DFT results

gas-phase reaction TaMe5 + H2O → TaMe4(OH) + CH4 / transition-state theory on PBE0-D3(BJ) (remark: not checked against measurements; the barrier from the reactants' complex may be much higher) / log10 k_eff (s⁻¹) per molecule at 100 Pa co-reactant pressure and 200 °C: 1.1 / log10 k_eff (s⁻¹) per molecule at 100 Pa co-reactant pressure and 300 °C: 1.3 / log10 k_eff (s⁻¹) per molecule at 100 Pa co-reactant pressure and 400 °C: 1.5
HF2⁻-induced Si–Si cleavage of Si(OH)3-SiH2OH in water (cluster model for Si), with 3 extra explicit water molecules and 1 M etchant, via an associative route / LC-ωPBE-D3(BJ)/SMD//B3LYP-D4 (remark: this method missed its lab check; the change with temperature is unreliable) / log10 of the Eyring rate constant per bond (s⁻¹) at 80 °C and 1 M etchant: -1.6
gaseous GaFCl⁺, singlet, cation of: chlorofluorogallium / ωB97X-D3(BJ) / interatomic distance d(Ga-F): 1.671 Å / interatomic distance d(Ga-Cl): 2.011 Å / Cl–Ga–F interatomic angle: 180 degrees
hydroxylated α-Al2O3(0001), with 15.3 bridging OH per nm², cell's unreacted O-H bonds (13, held in place) around the step O-H* + MoOCl4 → O-MoOCl3* + HCl, 1.4 nm² cell / PBEsol Born charges (remark: not checked against measurements; rough, from few k-points) / total IR intensity of their stretching modes before the reaction step (electric field normal to the surface): 86 km/mol
W_Si in NiSi(010) (Ni/Si-terminated, site depth 5.0 Å), crystal axes b, a, c in order of increasing length / RPBE on rescaled rev-vdW-DF2 geometries (remark: the same calculation in rev-vdW-DF2 missed its lab check on pure metals) / energy to replace one silicon atom with tungsten using the elemental solids as reservoirs: 3.13 eV
hydrogen-passivated silicon (111) surface, reaction SiCl4(g) + H* → SiCl3* + HCl(g) (exchange with a surface group; the two bonds swap partners) at a surface Si atom, computational cell spanning 1.15 nm^2 / rev-vdW-DF2//r2SCAN+rVV10 (remark: not checked against measurements) / activation energy from the adsorbed state: 2.41 eV / TS energy relative to isolated reactants: 2.10 eV / backward activation energy from the adsorbed product complex: 1.92 eV / overall Ea (max. rise from any state to a later state, incl. desorption): 2.41 eV
amorphous InZnO_x (In/Zn = 1/1), O atom (neighbours In at 2.08 Å (which has 5 O), In at 2.11 Å (5 O), In at 2.28 Å (6 O), In at 2.49 Å (6 O)), no defects, quench #1, broadening = 1 eV, energy calibrated to expt. ZnO peak / LAK with a full core hole on r2SCAN geometries (remark: not checked against measurements; a learned potential made the glass) / O K-edge absorption cross section at the 1st of 4 peaks: 0.89 Mb / absolute height of the 2nd of 4 peaks in the oxygen K-edge absorption spectrum: 0.70 Mb / oxygen K-edge X-ray absorption cross section at peak 3 of 4: 0.68 Mb / σ_peak (O K-edge, peak 4 of 4): 0.68 Mb
amorphous MoO3 surface bearing 4.1 OH groups per square nanometer, a model of the native oxide on Mo metal, reaction [C2H3O2]* + Hf(NMe2)4 → NMe2* + [C2H3O2]Hf(NMe2)3* (Hf(NMe2)4 = tetrakis(dimethylamido)hafnium) at a full inhibitor layer of acetic acid (bound by AcOH + OH* → C2H3O2* + H2O; 4.1 per nm²), at a gas pressure of 10 Pa, in a 1.46 nm² simulation cell / transition-state theory on r2SCAN+rVV10 (remark: not checked against measurements; a lower path may exist; from a constrained structure, not a true saddle; includes a rearrangement of the surface; one patch of a glass that a learned potential made; the reference layer relaxed to a lower form; with estimated vibrations) / Arrhenius activation energy of the surface reaction starting from the adsorbed state at 250 °C: 0.43 eV / log10 of the prefactor of the reaction from the adsorbed state in s⁻¹ at 250 °C: 12.6 / log10(k/s⁻¹) from the adsorbed state at 250 °C: 8.5
amorphous In-Ga-Zn oxide (In:Ga:Zn = 1:3:6), metal with a share of the trapped electrons at interstitial H (charge -1; with two electrons trapped on metals) / LAK ΔSCF on r2SCAN geometries (remark: not checked against measurements; a learned potential made the glass; some sites include a lasting rearrangement of the glass; most sites are probably less stable than at charge +1) / 1σ spread of the Ga 2p core-level binding-energy shift over 5 sites where that atom is Ga: 0.10 eV
RhAl [Pm-3m], 0.2 at.% excess Rh / PBEsol + transition-state theory with r2SCAN vibrations (remark: the same calculation in r2SCAN missed its lab check on diffusion in compounds; a lower path may exist) / Ea of the net-transport (non-tracer) diffusivity of Al at 300 °C: 2.11 eV / base-10 logarithm of the net-transport diffusion coefficient of aluminum, as distinct from its tracer value, in cm²/s at 100 °C: -32.2 / base-10 logarithm of the net-transport diffusion coefficient of aluminum, as distinct from its tracer value, in cm²/s at 300 °C: -22.2 / base-10 logarithm of the net-transport diffusion coefficient of aluminum, as distinct from its tracer value, in cm²/s at 400 °C: -19.5
a-InGaZnO (In:Ga:Zn = 1:4:1), O atom (bonded to 1 In and 2 Ga; 3.68 Å from the defect) at interstitial H (charge -1; as a hydroxyl; nearest metals Ga at 2.4 Å, Ga at 2.5 Å, In at 2.6 Å, Ga at 2.7 Å and In at 2.9 Å) / HSE06 on r2SCAN geometries (remark: such values missed their lab check; a learned potential made the glass; metals trap two of the electrons, and in HSE06 such forms are almost never as stable as charge +1; includes a lasting rearrangement of the glass) / ¹⁷O quadrupole coupling C_Q (eQV_zz/h): 5.56 MHz
bare Mo(110), MoO2Cl2 adsorbed on a full inhibitor layer of C6H6 (bound by C6H6 → C6H5* + ½ H2; 2.6 per nm²), 1.54 nm² cell, gas at 10 Pa / transition-state theory on rev-vdW-DF2//r2SCAN+rVV10 (remark: not checked against measurements; it binds more strongly between the inhibitors; with estimated vibrations) / log10(equilibrium coverage) of the molecularly adsorbed species at 400 °C, as a fraction of sites and with reactions neglected: -4.8
Cu self-adatom on Cu(111) with 25 at.% Ta in the outermost layer / transition-state theory on RPBE with r2SCAN+rVV10's prefactor (remark: not checked against measurements; the added element's arrangement is assumed) / rate constant k_hop(25 °C) per path, easiest direction: 5.3e+09 s⁻¹ / rate constant k_hop(100 °C) per path, easiest direction: 1.9e+10 s⁻¹ / rate constant k_hop(250 °C) per path, easiest direction: 8.2e+10 s⁻¹
gaseous Se(hmds)2, hmds: bis(trimethylsilyl)amido / PBE0-D3(BJ) / interatomic distance between the central selenium atom and the nitrogen atom of the ligand: 1.856 Å / intrinsic atomic orbital (IAO) charge of the central Se atom: 0.46 e / net Bader charge on the Se center: 0.70 e
amorphous GaZnO_x (Ga/Zn = 1/1), O atom (neighbours Ga at 1.89 Å (which has 3 O), Zn at 1.99 Å (4 O), Zn at 1.99 Å (4 O), Zn at 2.11 Å (4 O); 3.16 Å from the defect) at an O vacancy holding one H (charge 0; as H on metal; the missing O was bonded to 2 Ga and 1 Zn; nearest metals Ga at 1.9 Å, Ga at 1.9 Å, Zn at 2.0 Å, Ga at 3.6 Å and Ga at 3.6 Å) / r²SCAN (remark: a learned potential made the glass; it may ionize in a larger cell; this form is never the stable one in HSE06) / site-projected s spin magnetisation (PAW sphere): 0.009 electrons / on-site p spin magnetisation within the PAW radius: 0.039 electrons
amorphous InZnO_x (In/Zn = 1/5), Zn atom (bonded to 4 O at 1.92 to 2.12 Å) (the higher in coupling of 2 such), sample 1, generated by quenching, no defect introduced / r²SCAN (remark: such values missed their lab check; a learned potential made the glass) / ⁶⁷Zn quadrupolar coupling constant C_Q: 23.1 MHz / asymmetry parameter η of the electric field gradient tensor: 0.45
wurtzite-structure AlN containing 25 at.% magnesium and 8.33 at.% tungsten relative to total cations, unstressed single-domain crystal, disorder represented by a single Al32Mg12W4N48 quasirandom cell / PBEsol (remark: not checked against measurements; the gap is narrow, which makes responses unsure) / piezoelectric coefficient e33: 1.93 C/m2 / piezoelectric coefficient e31: -0.56 C/m2 / piezoelectric coefficient e15: -0.30 C/m2 / e31,f: -1.44 C/m2
SiC [P63mc], V_C at the a-type TED, 4H crystal, dislocation running along [0001], b = 1/3⟨11-20⟩, plane of glide (1-100), energetically preferred core of those found, line coverage of one defect per 10.1 Å / r²SCAN / distance from the dislocation core center to the most stable site, q = 0: 2.0 Å / excess Voronoi volume of its most stable site in the clean dislocation core, for charge state 0: 17.8 %
supported Cu_6 cluster on 1L HfS2 (1T polytype), unreacted on the surface / r2SCAN+rVV10 (remark: this method missed its lab check; the flat form isn't level) / energy of the heaped or upright form less the flat-lying form: -0.27 eV
monoclinic (P21/c) HfO2 with La on 6.25% of the cation sites and Nb on 6.25% of the cation sites, clamped to the polar phase's (001) plane at +2% biaxial strain, in its own lowest orientation, one quasi-random Hf28La2Nb2O64 cell / PBEsol (remark: not checked against measurements) / εr^S (static, mean): 20.6 / clamped static ε⊥ with the long axis and the twofold axis in-plane: 23.9 / tr(ε∞)/3: 5.06 / lowest principal static dielectric constant at constant strain: 16.7 / intermediate principal static dielectric constant at constant strain: 20.6 / maximum principal static dielectric constant, strain-clamped: 24.4
gaseous SiI4, name: silicon tetraiodide / r2SCAN-D4//ωB97X-D3(BJ) (remark: this method's mean absolute error is over its lab check's limit) / IP_vert: 8.84 eV
a free-standing (112) film of 8 cation layers cut from tetragonal (P42/nmc) Hf0.5Zr0.5O2, indexed on a 3.6 × 3.6 × 5.2 Å cell, Hf and Zr in alternate planes, with 3 × (O replaced by NH) on each face per 37 Å² cell / r2SCAN+rVV10 (remark: not checked against measurements) / cation interlayer distance d_1,2, counted from the surface and averaged over the two sides of the slab: 1.552 Å / cation interlayer distance d_2,3, counted from the surface and averaged over the two sides of the slab: 1.889 Å / cation interlayer distance d_3,4, counted from the surface and averaged over the two sides of the slab: 1.827 Å / cation interlayer distance d_4,5, counted from the surface and averaged over the two sides of the slab: 1.792 Å
single Ti atom on freestanding graphene containing a 21.8° tilt grain boundary composed of 5-7 rings / HSE06+rVV10 on r2SCAN+rVV10 geometries (remark: not checked against measurements; assumes that the spin changes freely) / trans-sheet penetration energy barrier measured from the as-landed position: 5.10 eV
the gas-phase dissociation Nb(SH)4 → Nb(SH)3 + SH / PBE0-D3(BJ)//ωB97X-D3(BJ) (remark: not checked against measurements) / bond strength (BDE, 0 K): 3.48 eV
RuSi [Pm-3m], interstitial Si, in an open site, not as a dumbbell, lowest such form found / r2SCAN + dilute-defect thermodynamics (remark: not checked against measurements) / apparent defect formation energy at 300 °C, stoichiometric composition: 6.29 eV / apparent defect formation energy at 300 °C, 0.2 at.% excess Ru: 6.73 eV / apparent defect formation energy at 300 °C, 0.2 at.% excess Si: 5.84 eV
cubic BAs [F-43m], F on As's site, charge -1, 1 unpaired electron, F relaxed off the site, no free-carrier scattering, 1e20 defects/cm³ / r2SCAN + T-matrix and Boltzmann transport (remark: this method missed its lab check on dopants that give free carriers; leaves out scattering by the defect's spin or reorientation) / drop in κ_lat at T = 300 K: 93 % / excess thermal resistivity at 300 K: 8.8 m K/kW
Cl-for-O substitution in amorphous In-Zn oxide with 1 In to every 2 Zn, O site originally coordinated by Zn (1.88 Å) and two In (2.03, 2.05 Å), EF at the CBM, referenced to ½Cl2 and ½O2 / DD-PBE0 (remark: a learned potential made the glass; not checked against measurements; one site in one model; includes a lasting rearrangement of the glass) / defect formation energy, q = +1: 1.82 eV
isolated Al atom on defective free-standing ML 1T-PtS2 (one V_S, upper S sublayer) / rev-vdW-DF2 on r2SCAN+rVV10 geometries (remark: the same calculation in r2SCAN+rVV10 missed its lab check; a lower state that displaces an atom of the sheet isn't counted) / E_ads at the most favorable site, referenced to the isolated atom, positive for binding: 3.66 eV / most favourable site energy, adatom on the perfect sheet taken as zero: -1.94 eV
Re grown pseudomorphically on the clean TiC(100) surface, 1 ML coverage / r2SCAN+rVV10 / work function (WF): 4.32 eV / minimum interatomic distance between the first monolayer and substrate C: 1.91 Å / QTAIM (Bader) charge per atom of the first layer: -0.02 e / absolute value of the Hirshfeld-projected spin moment per atom, top layer: 0.58 μ_B / d-band centre of the outermost atomic layer, referenced to the Fermi energy: -0.50 eV
TiI4 + Si2H6 → TiHI3 + SiH3SiH2I (gas-phase ligand exchange) / r2SCAN-D4//ωB97X-D3(BJ) (remark: not checked against measurements) / enthalpy change from reactants to products at 298 K: 102.3 kJ mol⁻¹
gaseous HfCl3, name: hafnium trichloride / ωB97M-V//ωB97X-D3(BJ) / ΔE_relax (cation, neutral geometry → cation geometry): -0.24 eV / anion relaxation energy (E_relaxed − E_neutral geometry): -0.03 eV
reaction SiCl2SiCl3* → SiCl3* + SiCl2* on Si-terminated tetragonal MoSi2(112) precovered with 3.2 CH per nm², periodic surface cell of 1.24 square nanometres / harmonic transition-state theory on optB88-vdW//rev-vdW-DF2 (remark: the same calculation in rev-vdW-DF2 missed its lab check on clean surfaces' barriers; the barrier may be too high, as the path starts above the reactants' lowest state; the surface itself rearranges) / log10(kf/s⁻¹) at 200 °C: 2.3 / log10(kf/s⁻¹) at 300 °C: 4.1 / log10(kf/s⁻¹) at 400 °C: 5.3